| compound | system | method | remark | electronic reaction energy [eV] | reaction free energy with each gas at 1 bar (200 °C) [eV] | reaction free energy with each gas at 1 bar (300 °C) [eV] | reaction free energy with each gas at 1 bar (400 °C) [eV] |
|---|---|---|---|---|---|---|---|
| the reaction 5 MoCl4(g) + 32 SiHCl3(g) → Mo5Si3(s) + 29 SiCl4(g) + 16 H2(g) | - | rev-vdW-DF2 | this method missed its lab check, putting depositions too far uphill | -15.45 | -16.60 | -16.72 | -16.86 |
| the reaction Ti(CH3)2Cp2(g) + 31/3 SiH2Cl2(g) → TiSi2(s) + 25/3 SiCl2(g) + 6 C2H4(g) + 13/3 H2(g) + 4 HCl(g) | - | RPBE//rev-vdW-DF2 | this method missed its lab check, putting depositions too far uphill | 13.69 | 5.33 | 3.66 | 2.01 |
| reaction Cu(P(CH3)3)Cp(g) + 1/2 CH3CH2OH(g) → Cu(s) + CpH(g) + P(CH3)3(g) + 1/2 CH3CHO(g) | - | r2SCAN+rVV10//rev-vdW-DF2 | this method missed its lab check, putting depositions too far uphill | 0.20 | -0.56 | -0.69 | -0.82 |
| reaction Pt(acac)2(g) + 6 O2(g) → Pt(s) + 6 CO2(g) + 4 CO(g) + 7 H2(g) | acac: acetylacetonate | r2SCAN+rVV10//rev-vdW-DF2 | this method missed its lab check, putting depositions too far uphill | -17.32 | -25.08 | -26.39 | -27.72 |
| reaction Hf(CH3O)(MeCp)2(CH3)(g) + 1/3 Si3H8(g) → HfSi(s) + 2 cyclo[C(CH2)CHCHCHCH](g) + HCHO(g) + 7/3 H2(g) + CH4(g) | - | rev-vdW-DF2 | this method missed its lab check, putting depositions too far uphill | 4.85 | 1.19 | 0.54 | -0.11 |
| reaction 5 Ti(C6H6)2(g) + 3 SiCl4(g) + 6 H2(g) -> Ti5Si3(s) + 10 C6H6(g) + 12 HCl(g), per formula unit of Ti5Si3 | - | r2SCAN+rVV10//rev-vdW-DF2 | this method missed its lab check, putting depositions too far uphill | 3.90 | -1.68 | -2.87 | -4.04 |
| formation of W(s), HCN(g) and 5 CH4(g) from W(CH3)6(g) and NH3(g) | - | r2SCAN+rVV10//rev-vdW-DF2 | this method missed its lab check, putting depositions too far uphill | -3.91 | -6.53 | -7.04 | -7.53 |
| reaction ZrCpCl3(g) + 2 SiH3N(CH3)2(g) → ZrSi2(s) + CpH(g) + 2 CH3NCH2(g) + 2 H2(g) + 3 HCl(g) | - | rev-vdW-DF2 | this method missed its lab check, putting depositions too far uphill | 6.13 | 2.72 | 2.10 | 1.48 |
| the reaction Ni(iPr-dad)2(g) → Ni(s) + 2 CH3CHCH2(g) + 2 CH3CN(g) + 2 C2H4(g) + 2 HCN(g) + 2 H2(g) | iPr-dad: 1,4-diisopropyl-1,4-diazabutadiene | rev-vdW-DF2 | this method missed its lab check, putting depositions too far uphill | 7.85 | -0.34 | -1.82 | -3.30 |
| reaction MoOCl4(g) + 4/3 Al(CH3)3(g) → Mo(s) + 4/3 AlCl3(g) + CO(g) + 3/2 H2(g) + 3 CH3(g) | - | r2SCAN+rVV10//rev-vdW-DF2 | this method missed its lab check, putting depositions too far uphill | 3.72 | 0.38 | -0.20 | -0.78 |
| the reaction Ru(CH2CHCH2)2(cod)(g) + 4 chd(g) → Ru(s) + 4 cyclo[CH2CH2CH2CH2CHCH](g) + 7/3 C6H6(g) | chd: 1,3-cyclohexadiene, cod: 1,5-cyclooctadiene | r2SCAN+rVV10//rev-vdW-DF2 | this method missed its lab check, putting depositions too far uphill | -5.22 | -6.06 | -6.24 | -6.42 |
| reaction Ti(CH3)2Cp2(g) + 6 Al(CH3)2Cl(g) + 13/2 H2(g) → Al3Ti(s) + 3 Al(CH3)Cl2(g) + 2 CpH(g) + 11 CH4(g) | - | RPBE//rev-vdW-DF2 | this method missed its lab check, putting depositions too far uphill | -7.66 | -7.41 | -7.55 | -7.66 |
| the reaction Co(acac)2(g) + 1/2 chd(g) → Co(s) + 9/2 C2H4(g) + 4 CO(g) | acac: acetylacetonate, chd: 1,3-cyclohexadiene | optB88-vdW//rev-vdW-DF2 | this method missed its lab check, putting depositions too far uphill | 6.74 | 0.71 | -0.42 | -1.53 |
| reaction 2 [AlH(CH3)2]2(g) + 1/4 [CuCl]4(g) → CuAl(s) + 2 Al(CH3)3(g) + Al(CH3)2Cl(g) + 2 H2(g) | - | r2SCAN+rVV10//rev-vdW-DF2 | this method missed its lab check, putting depositions too far uphill | -0.46 | -2.42 | -2.80 | -3.18 |
| reaction Ir(C2H4)2Cp(g) + 16/5 N2H4(g) → Ir(s) + 32/5 HCN(g) + 9/2 H2(g) + 13/5 CH4(g) | - | r2SCAN+rVV10//rev-vdW-DF2 | this method missed its lab check, putting depositions too far uphill | 4.45 | -3.51 | -4.84 | -6.18 |
| reaction 2 Mo(N(CH3)2)4(g) + (CH3)2NNH2(g) → Mo2N(s) + 11/2 HN(CH3)2(g) + 7/2 CH3NCH2(g) | - | RPBE//rev-vdW-DF2 | this method missed its lab check, putting depositions too far uphill | -1.74 | -6.57 | -7.51 | -8.44 |
| reaction Co(s) + Al(CH3)3(g) → CoAl(s) + 3/4 C(s) + 9/4 CH4(g) | - | RPBE//rev-vdW-DF2 | this method missed its lab check, putting depositions too far uphill | -2.26 | -2.55 | -2.61 | -2.67 |
| the reaction Mo((CH3)3CN)2(N(CH3)2)2(g) + 2 SiH3N(CH3)2(g) → MoSi2(s) + 2 CH3C(CH2)CH3(g) + 4 CH3NCH2(g) + 6 H2(g) + N2(g) | - | rev-vdW-DF2 | this method missed its lab check, putting depositions too far uphill | 5.13 | -2.56 | -3.90 | -5.26 |
| reaction Sc(acac)3(g) + 1/2 Si2H6(g) → ScSi(s) + 9/4 CH3C(O)CHCCH2(g) + 15/4 CO(g) + 21/4 H2(g) | acac: acetylacetonate | optB88-vdW//rev-vdW-DF2 | this method missed its lab check, putting depositions too far uphill | 14.63 | 6.44 | 5.01 | 3.57 |
| reaction Rh(acac)(cod)(g) + 67/2 O3(g) → Rh(s) + 13 CO2(g) + 67/2 O2(g) + 19/2 H2O(g) | acac: acetylacetonate, cod: 1,5-cyclooctadiene | rev-vdW-DF2 | this method missed its lab check, putting depositions too far uphill | -112.98 | -127.60 | -130.74 | -133.81 |
| reaction Cu(hfac)(cod)(g) + 3/2 [AlI3]2(g) + 7/2 H2(g) → CuAl2(s) + Al(hfac)I2(g) + cod(g) + 7 HI(g) | cod: 1,5-cyclooctadiene, hfac: hexafluoroacetylacetonate | rev-vdW-DF2 | this method missed its lab check, putting depositions too far uphill | 5.50 | 3.05 | 2.59 | 2.15 |
| reaction 9 Cu(P(CH3)3)(acac)(g) + 13 Al(C2H5)3(g) → Cu9Al4(s) + 9 Al(C2H5)2(acac)(g) + 9 P(CH3)3(g) + 21 C2H4(g) + 21/2 H2(g) | acac: acetylacetonate | RPBE//rev-vdW-DF2 | this method missed its lab check, putting depositions too far uphill | -4.29 | -22.83 | -26.04 | -29.21 |
| the reaction Co(acac)2(g) + 4 SiH3Cl(g) → CoSi2(s) + 3/2 CH3CCC(CH3)O(g) + 2 SiCl2(g) + 5/2 CO(g) + 17/2 H2(g) | acac: acetylacetonate | rev-vdW-DF2 | this method missed its lab check, putting depositions too far uphill | 7.52 | 0.11 | -1.21 | -2.54 |
| reaction Zr(N(CH3)2)3Cp(g) + 2 [AlI3]2(g) + 13/2 H2(g) → ZrAl3(s) + AlHI2(g) + 3 CH3NCH2(g) + 5/2 C2H4(g) + 10 HI(g) | - | RPBE//rev-vdW-DF2 | this method missed its lab check, putting depositions too far uphill | 13.22 | 7.21 | 6.08 | 4.96 |